cyclo[C(CHCH3)CH(O)CHCHCH]_ads → cyclo[C(CHCH2)CH(O)CHCHCH]_ads + H_ads at the rhodium (100) surface; rev-vdW-DF2; transition-state C–H bond length for the bond being broken 1.40 angstrom; absolute value of the transition-state imaginary frequency, frozen slab 595 cm-1; q_ads(TS), net Bader charge -0.62 e; ZPE correction to E_a,fwd -0.15 eV
elementary step CH3CH(CH2)CH3* + * → CH3C(CH2)CH3* + H* on Ni2Al3(10-11) with Al termination; rev-vdW-DF2 (remark: the barrier may be too low, as DFT didn't follow the whole path); transition-state C–H bond length for the bond being broken 2.06 angstrom; absolute value of the transition-state imaginary frequency, frozen slab 175 cm-1; q_ads(TS), net Bader charge -0.86 e; ZPE correction to E_a,fwd -0.14 eV
reaction Co(iPr-dad)2* → Co(CH3CH(CH3)NCHCNCH(CH3)CH3)(iPr-dad)* + H* on Co/Si-terminated CoSi(100) precovered with 2.6 CH3 per nm², 1.56 nm² cell, iPr-dad: 1,4-diisopropyl-1,4-diazabutadiene; rev-vdW-DF2; transition-state C–H bond length for the bond being broken 1.70 angstrom; absolute value of the transition-state imaginary frequency, frozen slab 612 cm-1; q_ads(TS), net Bader charge -0.18 e; ZPE correction to E_a,fwd -0.13 eV
Ir(CH2CHCH2)(CO)3* → Ir(CH2CHCH)(CO)3* + H* on Ir(111) precovered with 3.1 CH2CHCH2/nm², lateral cell area: 1.61 nm²; rev-vdW-DF2 (remark: the barrier may be far too high, as the path may not begin at the reactant's lowest pose); transition-state C–H bond length for the bond being broken 1.47 angstrom; absolute value of the transition-state imaginary frequency, frozen slab 641 cm-1; q_ads(TS), net Bader charge -0.63 e; ZPE correction to E_a,fwd -0.16 eV
surface reaction Ni(CH2CHCH2)2_ad → Ni(CH2CHCH2)(CH2CCH2)_ad + H_ad on Si-terminated NiSi2(111) in the presence of 15.6 coadsorbed Ni per nm², lateral cell area: 1.15 nm²; rev-vdW-DF2; transition-state C–H bond length for the bond being broken 1.82 angstrom; absolute value of the transition-state imaginary frequency, frozen slab 491 cm-1; q_ads(TS), net Bader charge -0.51 e; ZPE correction to E_a,fwd -0.16 eV
elementary step Ni(CH2CHCH2)2* + * → Ni(CH2CHCH2)(CH2CHCH)* + H* on NiAl(100) with Al termination; rev-vdW-DF2; transition-state C–H bond length for the bond being broken 1.62 angstrom; absolute value of the transition-state imaginary frequency, frozen slab 883 cm-1; q_ads(TS), net Bader charge -3.51 e; ZPE correction to E_a,fwd -0.16 eV
surface dissociation step CHOH* + * → COH* + H* on Hf/N-terminated HfN(100); rev-vdW-DF2; transition-state C–H bond length for the bond being broken 1.77 angstrom; absolute value of the transition-state imaginary frequency, frozen slab 763 cm-1; q_ads(TS), net Bader charge -0.61 e; ZPE correction to E_a,fwd -0.11 eV
fragmentation of adsorbed Ti(CH3)Cl3 into adsorbed Ti(CH2)Cl3 and one hydrogen adatom on the Si-terminated (111) face of C54 TiSi2 precovered with titanium at an areal density of 17.6 atoms/nm², lateral cell area: 1.36 nm²; rev-vdW-DF2 (remark: the program warned about an electronic state); transition-state C–H bond length for the bond being broken 1.42 angstrom; absolute value of the transition-state imaginary frequency, frozen slab 917 cm-1; q_ads(TS), net Bader charge -2.38 e; ZPE correction to E_a,fwd -0.13 eV
reaction Ti(C6H6)* → Ti(cyclo[CCHCHCHCHCH])* + H* on Si/Ti-terminated Ti5Si3(0001); rev-vdW-DF2 (remark: the program warned about an electronic state); transition-state C–H bond length for the bond being broken 1.55 angstrom; absolute value of the transition-state imaginary frequency, frozen slab 1220 cm-1; ZPE correction to E_a,fwd -0.09 eV
the reaction Ru(CH2CHCHCH2)(PhEt)* + O* → Ru(cyclo[C(CHCH3)CHCHCHCHCH])(CH2CHCHCH2)* + OH* on Ru(0001) precovered with 5.0 O per nm², 1.59 nm² cell, PhEt: ethylbenzene; rev-vdW-DF2; transition-state C–H bond length for the bond being broken 1.47 angstrom; TS H···O distance (bond formation) 1.13 angstrom; absolute value of the transition-state imaginary frequency, frozen slab 765 cm-1; q_ads(TS), net Bader charge -0.73 e; ZPE correction to E_a,fwd -0.12 eV
dissociation of adsorbed cyclo[C(CH3)CH2CH2CH2CH] into adsorbed cyclo[C(CH3)CH2CH2CHCH] and adsorbed H on the Al-terminated D023 ZrAl3(110) slab; rev-vdW-DF2; transition-state C–H bond length for the bond being broken 1.53 angstrom; absolute value of the transition-state imaginary frequency, frozen slab 1050 cm-1; q_ads(TS), net Bader charge -1.41 e; ZPE correction to E_a,fwd -0.17 eV
reaction Mo((CH3)3CN)2(N(CH3)2)2* → Mo((CH3)3CN)2(CH3NCH2)(N(CH3)2)* + H* on Mo/Si-terminated tetragonal MoSi2(110); rev-vdW-DF2; transition-state C–H bond length for the bond being broken 1.83 angstrom; absolute value of the transition-state imaginary frequency, frozen slab 316 cm-1; q_ads(TS), net Bader charge -0.77 e; ZPE correction to E_a,fwd -0.11 eV
CH3CCHCCH2_ad → CH3CCHCCH_ad + H_ad on the (010) facet of ScSi terminated by both Sc and Si (axis lengths c < a < b); rev-vdW-DF2; transition-state C–H bond length for the bond being broken 1.88 angstrom; absolute value of the transition-state imaginary frequency, frozen slab 770 cm-1; q_ads(TS), net Bader charge -2.48 e; ZPE correction to E_a,fwd -0.14 eV
reaction Co(Me-amd)2* → Co(CH3NC(CH2)NCH3)(Me-amd)* + H* on Si-terminated CoSi2(111) precovered with 6.1 I per nm², 1.49 nm² cell, Me-amd: N,N'-dimethylacetamidinate; rev-vdW-DF2 (remark: the surface itself rearranges; the search may have missed a lower arrangement of the layer); transition-state C–H bond length for the bond being broken 1.69 angstrom; absolute value of the transition-state imaginary frequency, frozen slab 1236 cm-1; q_ads(TS), net Bader charge -0.04 e; ZPE correction to E_a,fwd -0.16 eV
CH2NH(ads) → CHNH(ads) + H(ads) on Al/Cu-terminated θ-CuAl2(101); rev-vdW-DF2; transition-state C–H bond length for the bond being broken 1.62 angstrom; absolute value of the transition-state imaginary frequency, frozen slab 827 cm-1; q_ads(TS), net Bader charge -1.36 e; ZPE correction to E_a,fwd -0.19 eV
*Pt(CH2CHCH2) + *O → *Pt(CH2CHCH) + *OH on Pt(111); rev-vdW-DF2; transition-state C–H bond length for the bond being broken 1.38 angstrom; TS H···O distance (bond formation) 1.25 angstrom; absolute value of the transition-state imaginary frequency, frozen slab 1471 cm-1; q_ads(TS), net Bader charge -0.42 e; ZPE correction to E_a,fwd -0.16 eV